DFT results

With HSE06, we obtain for the (100) surface plane of RhPt$_{8}$Al$_{2}$ (C2/m) (13.3 Å film) a computed band gap of 0.00 eV.
Calculations on the (11-20) surface plane of BaTiH$_{4}$ (R-3m) (3.4 Å film) with BLYP yield a computed band gap of 0.00 eV.
With LDA, we obtain for P substituting for Si (site 1 of 2) in Sn3Ge2Si (Pmm2) (1 in 4) a mean density of states in a window of roughly ±0.4 eV centred on E$_{F}$ of 0.138 states/eV per atom.
Calculations on a 2D sheet of WSTe with HISS+SOC yield a CBM depth below vacuum of 3.61 eV.
With MACE-MPA-0 (machine-learned potential), we obtain for the (10-10) surface plane of D019 WIr$_{3}$ (14.3 Å film) a specific surface energy of 2.94 J/m2.
With HSE06, we obtain for the (010) surface plane of Au$_{2}$Ag$_{6}$Sb (Immm) (13.0 Å film) (remark: doubtful: it includes the strain energy of another functional's geometry) a specific surface energy of 0.84 J/m2.
Calculations on B$_{4}$AsP$_{3}$ (P-43m) with PBEsol yield a hole effective mass m$_{h}$* harmonically averaged over directions of 0.275 m0, a Voigt–Reuss–Hill shear modulus of 153.1 GPa, a Young's modulus (Voigt–Reuss–Hill average) of 349.8 GPa, a maximum zone-centre vibrational frequency of the computational cell of 784.8 cm-1, a median optical transition energy E$_{med}$ of 5.797 eV and an energy relative to the composition-weighted average of BP and BAs in their F-43m forms of 11.21 meV per atom.
With PBEsol, we obtain for the (100) surface of BaPtGa3 (I4mm) (13.4 Å film) an E$_{vac}$ − E$_{F}$ of 3.55 eV.
With PBEsol, we obtain for Y$_{2}$InSn$_{2}$ (P4/mbm) a volume per atom of 26.0 Å3/atom.
Calculations on W substituting for Ti in TiCuAl4 (I4/mmm) (1 in 4) with rSCAN yield a mean density of states in a window of roughly ±0.4 eV centred on E$_{F}$ of 0.557 states/eV per atom.
With HSE06, we obtain for a substitutional Nb impurity at the Sc site in Sc$_{2}$CoAl$_{8}$ (P4/mmm) (1 in 8) an energy of substitution of 0.53 eV.
Calculations on the (100) surface plane of Sr$_{2}$MnO$_{3}$F (P4/nmm) (7.6 Å film) with HSE12s (remark: not the ground state; doubtful: it includes the strain energy of another functional's geometry) yield a specific surface energy of 0.70 J/m2.